Calculated properties

Crystal & Symmetry & Functional & Atomic volume [Å3/atom] \\
\hline
ordered Ba$_{0.25}$Ca$_{0.75}$Se & Imma & PET-OMat-S (machine-learned potential) & 29.6 \\